monoclinic C5F3BrOS (space group No. 14) was studied in HSE06+D3, where its calculated band-gap energy equals 4.1 eV.